Relaxed structures from a DFT study of the Ga vacancy at the Sb core of the 90° Shockley partial in GaSb (F-43m)

They can include metastable forms and reference structures, such as a clean host or a free molecule. Learned potentials proposed many of the starting structures, and made any amorphous part.

The defect in the dipole's cell (Ga287Sb288, charge -3), relaxed in r2SCAN:
575
Lattice="21.2393 -21.3152 0.0118 23.7565 21.3152 -0.032 0 0 17.3492" pbc="T T T"
Ga 24.578 -17.308 0.007
Sb 24.48 -14.65 0.005
Ga 19.447 -13.771 0.005
Ga 26.947 -13.71 0.001
Sb 11.876 -11.107 0.015
Sb 19.431 -11.103 0.005
Sb 26.924 -11.067 0
Ga 21.941 -10.213 0.004
Sb 21.986 -7.551 0.007
Sb 29.451 -7.539 -0.003
Ga 24.496 -6.654 0.004
Ga 9.304 -6.618 0.014
Ga 16.982 -6.649 -0.001
Ga 31.944 -6.648 0.016
Sb 9.212 -3.952 0.016
Sb 17.11 -3.987 -0.005
Sb 24.627 -3.995 0.006
Sb 32.037 -4.001 0.011
Ga 4.143 -3.099 0.013
Ga 19.663 -3.111 0.003
Ga 27.141 -3.088 -0.004
Sb 20.019 -0.463 0.004
Ga 1.216 0.445 0.027
Ga 22.538 0.449 -0.011
Sb 22.86 3.098 0.001
Sb 15.515 3.236 0
Ga 25.389 4.002 0
Ga 17.996 4.053 0.004
Sb 33.083 6.601 0.022
Sb 18.066 6.686 0.007
Sb 25.506 6.662 0
Ga 28.032 7.543 0.001
Ga 35.611 7.505 -0.021
Ga 20.554 7.559 -0.001
Sb 13.123 10.191 -0.016
Sb 20.576 10.204 0.002
Sb 28.065 10.21 -0.002
Ga 15.609 11.055 0.028
Ga 23.063 11.106 -0.008
Ga 30.581 11.105 0.01
Sb 23.022 13.761 -0.012
Sb 30.553 13.775 -0.008
Ga 18.053 14.57 -0.013
Ga 25.513 14.656 -0.015
Sb 25.406 17.314 -0.024
Ga 20.386 18.182 -0.025
Sb 3.763 -0.444 0.096
Ga 8.597 0.433 0.075
Sb 15.58 13.684 0.066
Ga 34.53 -3.094 0.162
Ga 14.95 0.676 0.344
Sb 35.108 -0.496 0.506
Ga 12.66 0.664 1.339
Sb 37.616 -0.675 1.927
Sb 13.23 -3.859 2
Sb 11.873 3.156 2.022
Sb 30.627 -11.087 2.144
Ga 13.174 -6.55 2.091
Ga 15.862 -3.046 2.143
Sb 31.141 -0.485 2.127
Ga 26.285 0.455 2.108
Ga 42.465 0.451 2.098
Ga 36.879 3.808 2.134
Ga 7.021 4.06 2.118
Ga 14.284 4.151 2.134
Sb 36.868 6.537 2.141
Ga 9.411 7.602 2.095
Sb 21.648 17.289 2.14
Ga 24.113 18.195 2.141
Sb 23.746 20.851 2.141
Sb 18.347 -18.208 2.153
Ga 20.838 -17.307 2.169
Sb 20.731 -14.651 2.169
Sb 28.184 -14.616 2.151
Ga 15.631 -13.817 2.168
Ga 23.225 -13.761 2.169
Sb 15.642 -11.121 2.165
Sb 23.195 -11.104 2.168
Ga 33.127 -10.266 2.16
Ga 10.622 -10.167 2.187
Ga 18.164 -10.217 2.176
Ga 25.686 -10.2 2.171
Sb 33.121 -7.643 2.165
Sb 10.635 -7.465 2.177
Sb 18.212 -7.541 2.185
Sb 25.723 -7.549 2.171
Ga 20.741 -6.662 2.178
Ga 28.219 -6.661 2.161
Sb 5.454 -3.962 2.191
Sb 20.873 -3.998 2.187
Sb 28.328 -4.01 2.163
Ga 38.003 -3.278 2.167
Ga 23.404 -3.097 2.172
Ga 30.827 -3.134 2.172
Ga 7.962 -3.017 2.228
Sb 16.417 -0.43 2.245
Sb 23.733 -0.447 2.165
Ga 18.912 0.442 2.206
Ga 5.078 0.461 2.244
Sb 34.249 2.973 2.244
Sb 4.585 3.104 2.164
Sb 19.15 3.098 2.175
Sb 26.639 3.103 2.162
Ga 21.65 3.993 2.173
Ga 29.216 3.96 2.157
Sb 21.767 6.649 2.169
Sb 29.297 6.639 2.166
Sb 14.348 6.76 2.17
Ga 31.843 7.508 2.196
Ga 16.846 7.561 2.177
Ga 24.267 7.555 2.168
Sb 16.854 10.191 2.19
Sb 24.307 10.217 2.165
Sb 31.864 10.206 2.178
Ga 19.333 11.081 2.172
Ga 26.812 11.114 2.164
Sb 19.291 13.723 2.168
Sb 26.787 13.779 2.158
Ga 21.759 14.638 2.156
Ga 29.294 14.688 2.164
Ga 35.592 -6.775 2.268
Sb 35.547 -4.15 2.346
Sb 7.671 -0.353 2.412
Ga 33.664 0.325 2.542
Sb 12.67 -0.377 3.872
Ga 12.081 -2.973 4.224
Sb 41.226 -0.467 4.24
Ga 29.909 0.438 4.25
Ga 38.647 0.431 4.175
Ga 10.666 4.116 4.22
Sb 10.651 6.744 4.249
Sb 22.106 -18.205 4.337
Ga 24.583 -17.306 4.344
Sb 16.954 -14.665 4.333
Sb 24.47 -14.656 4.339
Ga 19.462 -13.771 4.338
Ga 26.948 -13.763 4.335
Sb 11.878 -11.117 4.348
Sb 19.44 -11.107 4.338
Sb 26.905 -11.117 4.335
Ga 14.388 -10.168 4.324
Ga 21.949 -10.219 4.338
Ga 29.388 -10.241 4.321
Sb 21.993 -7.559 4.34
Sb 29.389 -7.611 4.333
Sb 14.41 -7.469 4.3
Ga 31.89 -6.827 4.335
Ga 24.498 -6.655 4.338
Sb 31.888 -4.214 4.334
Sb 24.626 -4 4.336
Ga 4.11 -3.109 4.344
Ga 27.137 -3.104 4.329
Sb 3.744 -0.451 4.342
Sb 27.408 -0.451 4.315
Ga 1.227 0.455 4.311
Sb 15.433 3.102 4.278
Sb 22.872 3.098 4.34
Sb 38.293 3.08 4.296
Sb 8.199 3.233 4.322
Ga 17.922 3.98 4.337
Ga 25.402 3.999 4.331
Ga 40.812 3.985 4.292
Sb 18.035 6.633 4.342
Sb 25.519 6.666 4.332
Ga 20.527 7.524 4.335
Ga 35.625 7.49 4.32
Ga 13.125 7.611 4.336
Ga 28.046 7.557 4.328
Sb 13.117 10.232 4.341
Sb 20.563 10.175 4.333
Sb 28.091 10.234 4.327
Ga 23.047 11.09 4.332
Ga 30.613 11.15 4.334
Sb 23.011 13.747 4.324
Sb 30.62 13.84 4.326
Ga 18.056 14.591 4.347
Ga 25.499 14.644 4.321
Sb 25.384 17.3 4.311
Ga 20.405 18.197 4.308
Ga 16.957 -6.612 4.352
Ga 9.389 -6.497 4.354
Sb 39.218 -4.083 4.356
Sb 17.051 -3.938 4.364
Sb 9.414 -3.785 4.356
Ga 19.628 -3.09 4.352
Sb 19.995 -0.443 4.431
Ga 15.156 0.429 4.393
Ga 22.548 0.447 4.372
Sb 30.443 3.062 4.359
Ga 33.078 3.873 4.435
Sb 33.089 6.581 4.394
Ga 15.62 11.045 4.365
Sb 15.599 13.668 4.399
Ga 34.306 -3.274 4.536
Ga 8.787 0.667 4.686
Sb 33.803 -0.688 5.063
Ga 11.07 0.657 5.69
Sb 31.166 -0.659 6.298
Sb 37.673 -0.509 6.423
Ga 42.489 0.449 6.408
Sb 11.813 3.147 6.369
Ga 9.422 7.583 6.44
Sb 18.34 -18.211 6.504
Ga 20.835 -17.315 6.51
Sb 20.727 -14.656 6.513
Sb 28.181 -14.608 6.52
Ga 15.69 -13.758 6.505
Ga 23.222 -13.77 6.512
Sb 15.668 -11.081 6.49
Sb 23.186 -11.112 6.512
Sb 30.63 -11.096 6.488
Ga 10.624 -10.175 6.518
Ga 18.189 -10.203 6.506
Ga 25.677 -10.216 6.503
Ga 33.118 -10.237 6.524
Sb 25.704 -7.567 6.51
Sb 33.112 -7.613 6.535
Sb 10.634 -7.474 6.519
Sb 18.232 -7.538 6.502
Ga 20.757 -6.66 6.508
Ga 28.199 -6.701 6.506
Ga 13.17 -6.556 6.491
Sb 28.269 -4.059 6.513
Sb 5.427 -3.993 6.502
Sb 20.89 -4.002 6.505
Sb 13.219 -3.862 6.48
Ga 30.762 -3.261 6.495
Ga 37.964 -3.174 6.503
Ga 23.422 -3.102 6.509
Ga 7.922 -3.043 6.502
Sb 23.774 -0.455 6.525
Ga 26.292 0.469 6.513
Sb 4.581 3.117 6.505
Sb 19.124 3.087 6.51
Sb 26.629 3.117 6.511
Ga 14.3 4.011 6.463
Ga 21.638 3.979 6.503
Ga 29.188 3.992 6.505
Ga 37.033 3.964 6.518
Ga 7.029 4.072 6.518
Sb 21.759 6.639 6.503
Sb 36.939 6.64 6.496
Sb 14.326 6.66 6.485
Sb 29.286 6.662 6.507
Ga 16.816 7.527 6.51
Ga 24.262 7.542 6.498
Ga 31.828 7.535 6.534
Sb 16.842 10.166 6.53
Sb 24.302 10.203 6.497
Sb 31.859 10.223 6.509
Ga 19.328 11.052 6.502
Ga 26.807 11.098 6.494
Sb 19.302 13.694 6.497
Sb 26.776 13.761 6.487
Ga 21.763 14.641 6.492
Ga 29.278 14.665 6.484
Sb 21.658 17.298 6.48
Ga 24.126 18.206 6.481
Sb 23.8 20.869 6.459
Ga 35.604 -6.793 6.581
Sb 35.566 -4.169 6.65
Ga 15.814 -3.007 6.556
Sb 7.33 -0.427 6.606
Ga 18.68 0.446 6.588
Ga 4.846 0.454 6.55
Sb 34.513 3.046 6.631
Sb 16.074 -0.347 6.742
Ga 35.241 0.466 6.955
Sb 11.069 -0.406 8.199
Ga 11.711 -3 8.549
Sb 14.446 -7.519 8.638
Sb 39.212 -4.108 8.647
Sb 27.584 -0.454 8.624
Sb 41.385 -0.471 8.615
Ga 30.191 0.437 8.611
Ga 38.894 0.42 8.556
Ga 10.679 4.094 8.558
Sb 10.643 6.721 8.608
Sb 25.412 17.314 8.649
Sb 22.101 -18.208 8.684
Ga 24.577 -17.309 8.683
Sb 24.478 -14.651 8.682
Sb 16.959 -14.649 8.683
Ga 19.466 -13.759 8.685
Ga 26.946 -13.714 8.677
Sb 11.879 -11.105 8.693
Sb 19.438 -11.093 8.683
Sb 26.92 -11.072 8.676
Ga 14.401 -10.201 8.666
Ga 21.948 -10.208 8.681
Ga 29.413 -10.195 8.657
Sb 29.438 -7.552 8.676
Sb 21.989 -7.547 8.684
Ga 24.499 -6.653 8.683
Ga 31.932 -6.678 8.702
Ga 9.304 -6.616 8.687
Ga 16.984 -6.648 8.675
Sb 9.212 -3.951 8.689
Sb 17.111 -3.986 8.671
Sb 24.628 -3.993 8.686
Sb 31.985 -4.031 8.711
Ga 4.146 -3.097 8.687
Ga 19.665 -3.11 8.679
Ga 27.144 -3.092 8.686
Sb 20.022 -0.463 8.681
Ga 1.223 0.449 8.705
Ga 8.595 0.435 8.748
Ga 22.542 0.449 8.669
Sb 38.328 3.05 8.687
Sb 8.26 3.114 8.656
Sb 22.859 3.098 8.675
Sb 30.485 3.09 8.652
Sb 15.513 3.236 8.675
Ga 25.387 4.003 8.677
Ga 40.821 4 8.663
Ga 17.994 4.053 8.677
Sb 33.095 6.595 8.695
Sb 18.065 6.685 8.68
Sb 25.502 6.664 8.672
Ga 28.027 7.546 8.676
Ga 35.627 7.506 8.673
Ga 13.128 7.568 8.651
Ga 20.553 7.556 8.672
Sb 13.122 10.194 8.663
Sb 20.579 10.199 8.673
Sb 28.064 10.213 8.668
Ga 15.612 11.051 8.7
Ga 23.063 11.105 8.665
Ga 30.578 11.112 8.674
Sb 15.586 13.682 8.743
Sb 23.026 13.76 8.66
Sb 30.552 13.78 8.66
Ga 18.058 14.57 8.654
Ga 25.515 14.657 8.658
Ga 20.402 18.179 8.651
Sb 3.769 -0.442 8.77
Ga 33.098 3.89 8.767
Ga 34.496 -3.248 8.88
Ga 14.948 0.675 9.018
Sb 34.995 -0.665 9.394
Ga 12.657 0.665 10.013
Sb 37.636 -0.666 10.605
Sb 13.23 -3.857 10.674
Sb 11.872 3.156 10.696
Sb 28.184 -14.615 10.828
Ga 23.229 -13.758 10.848
Sb 15.645 -11.116 10.845
Sb 23.198 -11.101 10.846
Sb 30.627 -11.086 10.823
Ga 33.126 -10.261 10.841
Ga 25.688 -10.197 10.849
Sb 10.635 -7.461 10.85
Sb 25.726 -7.546 10.849
Ga 28.223 -6.657 10.846
Ga 13.175 -6.547 10.766
Ga 38.003 -3.285 10.834
Ga 15.862 -3.045 10.817
Sb 23.749 -0.447 10.838
Ga 26.309 0.455 10.794
Ga 42.496 0.458 10.816
Sb 4.585 3.105 10.841
Sb 19.149 3.1 10.849
Sb 26.644 3.106 10.831
Ga 21.649 3.994 10.847
Ga 7.021 4.06 10.795
Ga 14.283 4.151 10.808
Sb 36.874 6.544 10.837
Sb 21.766 6.65 10.843
Sb 29.296 6.644 10.833
Sb 14.348 6.76 10.845
Ga 9.411 7.603 10.772
Ga 24.267 7.556 10.843
Sb 24.306 10.217 10.838
Sb 31.861 10.222 10.836
Ga 19.335 11.077 10.84
Ga 26.812 11.115 10.837
Sb 19.296 13.717 10.835
Sb 26.787 13.779 10.831
Ga 21.764 14.633 10.829
Ga 29.294 14.688 10.836
Sb 21.657 17.283 10.818
Ga 24.12 18.193 10.815
Sb 23.767 20.851 10.825
Sb 18.359 -18.205 10.858
Ga 20.847 -17.303 10.856
Sb 20.736 -14.648 10.851
Ga 15.636 -13.812 10.855
Ga 10.623 -10.161 10.864
Ga 18.167 -10.215 10.855
Sb 33.12 -7.638 10.855
Sb 18.214 -7.539 10.862
Ga 20.743 -6.66 10.856
Sb 5.454 -3.962 10.865
Sb 20.876 -3.996 10.863
Sb 28.336 -4.005 10.851
Ga 23.408 -3.095 10.852
Ga 30.837 -3.13 10.901
Ga 7.962 -3.016 10.902
Sb 31.196 -0.486 10.863
Sb 16.416 -0.429 10.919
Ga 18.911 0.443 10.881
Ga 5.08 0.461 10.921
Ga 36.892 3.817 10.864
Ga 29.22 3.963 10.853
Ga 31.835 7.531 10.862
Ga 16.846 7.562 10.851
Sb 16.854 10.191 10.865
Ga 35.6 -6.795 10.952
Sb 34.265 2.99 11
Sb 35.559 -4.176 11.078
Sb 7.673 -0.352 11.087
Ga 33.682 0.361 11.472
Sb 12.669 -0.377 12.546
Ga 12.081 -2.972 12.899
Sb 41.208 -0.481 12.912
Ga 10.666 4.114 12.895
Sb 10.651 6.742 12.925
Sb 22.113 -18.206 13.021
Ga 24.588 -17.303 13.023
Sb 16.942 -14.679 13.019
Sb 24.474 -14.652 13.017
Ga 19.451 -13.778 13.018
Ga 26.953 -13.755 13.011
Sb 11.88 -11.108 13.024
Sb 19.437 -11.112 13.016
Sb 26.914 -11.107 13.012
Ga 14.387 -10.162 13.002
Ga 21.946 -10.22 13.015
Ga 29.396 -10.221 12.999
Sb 21.994 -7.559 13.016
Sb 29.411 -7.587 13.012
Sb 14.411 -7.465 12.975
Ga 31.908 -6.767 13.023
Ga 24.499 -6.652 13.015
Ga 16.958 -6.609 13.028
Ga 9.388 -6.496 13.029
Sb 31.97 -4.151 13.041
Sb 39.227 -4.104 13.02
Sb 24.632 -3.997 13.014
Sb 17.051 -3.936 13.039
Sb 9.413 -3.784 13.031
Ga 4.11 -3.113 13.021
Ga 19.628 -3.088 13.027
Ga 27.144 -3.096 13.016
Sb 3.751 -0.454 13.021
Sb 27.442 -0.446 12.995
Ga 22.551 0.448 13.042
Ga 29.953 0.448 12.987
Ga 38.602 0.366 12.98
Ga 1.238 0.455 12.997
Sb 38.261 3.033 13.024
Sb 15.433 3.102 12.952
Sb 22.873 3.1 13.012
Sb 30.465 3.084 13.032
Sb 8.199 3.232 12.997
Ga 17.922 3.982 13.011
Ga 25.404 3.999 13.004
Ga 40.772 3.966 12.985
Sb 18.035 6.635 13.017
Sb 33.071 6.635 13.047
Sb 25.521 6.666 13.004
Ga 20.527 7.527 13.01
Ga 35.615 7.502 13.012
Ga 13.124 7.61 13.011
Ga 28.048 7.558 13.003
Sb 13.118 10.23 13.018
Sb 20.562 10.177 13.008
Sb 28.09 10.235 13
Ga 15.62 11.043 13.042
Ga 23.047 11.089 13.007
Ga 30.612 11.151 13.006
Sb 23.011 13.745 13.001
Sb 30.619 13.841 12.998
Ga 18.059 14.58 13.009
Ga 25.499 14.642 12.997
Sb 25.384 17.297 12.989
Ga 20.406 18.19 12.98
Sb 19.997 -0.442 13.102
Ga 15.155 0.43 13.067
Sb 15.601 13.662 13.088
Ga 34.36 -3.076 13.222
Ga 33.094 3.957 13.205
Ga 8.787 0.665 13.363
Sb 34.186 -0.493 14.007
Ga 11.07 0.656 14.366
Sb 31.298 -0.591 14.997
Sb 11.814 3.146 15.044
Sb 37.387 -0.605 15.077
Ga 42.472 0.433 15.083
Ga 14.301 4.009 15.138
Ga 9.421 7.583 15.115
Sb 23.79 20.865 15.132
Sb 18.33 -18.224 15.18
Ga 20.824 -17.32 15.186
Sb 20.723 -14.66 15.188
Sb 28.182 -14.608 15.195
Ga 15.639 -13.789 15.178
Ga 23.219 -13.769 15.187
Sb 15.654 -11.102 15.164
Sb 23.189 -11.111 15.186
Sb 30.63 -11.096 15.162
Ga 10.622 -10.169 15.193
Ga 18.173 -10.215 15.18
Ga 25.68 -10.208 15.178
Ga 33.115 -10.234 15.197
Sb 25.715 -7.558 15.184
Sb 33.115 -7.614 15.208
Sb 10.634 -7.47 15.194
Sb 18.226 -7.546 15.177
Ga 20.752 -6.664 15.182
Ga 28.21 -6.677 15.18
Ga 13.169 -6.553 15.166
Sb 5.426 -3.998 15.18
Sb 20.887 -4.005 15.179
Sb 28.308 -4.035 15.186
Sb 13.219 -3.86 15.155
Ga 30.794 -3.173 15.171
Ga 37.997 -3.166 15.162
Ga 23.418 -3.102 15.182
Ga 7.921 -3.045 15.178
Ga 15.814 -3.006 15.231
Sb 23.771 -0.456 15.195
Ga 4.849 0.453 15.229
Ga 26.289 0.467 15.179
Sb 34.347 2.801 15.249
Sb 4.585 3.116 15.181
Sb 19.126 3.089 15.184
Sb 26.627 3.116 15.181
Ga 36.815 3.863 15.182
Ga 21.64 3.981 15.176
Ga 29.185 3.992 15.173
Ga 7.031 4.072 15.193
Sb 21.76 6.642 15.178
Sb 36.895 6.575 15.168
Sb 14.327 6.658 15.159
Sb 29.287 6.664 15.18
Ga 16.816 7.528 15.186
Ga 24.266 7.541 15.173
Ga 31.826 7.552 15.21
Sb 16.841 10.167 15.208
Sb 24.303 10.203 15.173
Sb 31.854 10.234 15.186
Ga 19.327 11.056 15.178
Ga 26.809 11.096 15.17
Sb 19.297 13.696 15.173
Sb 26.775 13.758 15.164
Ga 21.759 14.639 15.168
Ga 29.279 14.658 15.162
Sb 21.651 17.294 15.158
Ga 24.118 18.203 15.157
Ga 35.595 -6.77 15.26
Sb 35.582 -4.162 15.309
Sb 7.332 -0.43 15.284
Ga 18.681 0.447 15.26
Sb 16.075 -0.346 15.415
Sb 11.07 -0.407 16.876
Ga 38.776 0.352 17.127
Ga 11.711 -3.001 17.225
Ga 30.155 0.438 17.21
Ga 10.68 4.093 17.232
Sb 16.938 -14.671 17.345
Ga 14.396 -10.202 17.336
Ga 29.417 -10.184 17.329
Sb 14.444 -7.52 17.311
Sb 39.203 -4.118 17.324
Sb 41.315 -0.478 17.261
Sb 27.562 -0.448 17.299
Sb 38.263 3.004 17.301
Sb 8.262 3.112 17.331
Sb 30.474 3.09 17.321
Ga 33.097 3.9 17.317
Ga 40.757 3.971 17.316
Sb 10.643 6.72 17.282
Ga 13.128 7.566 17.324
Sb 22.103 -18.21 17.354
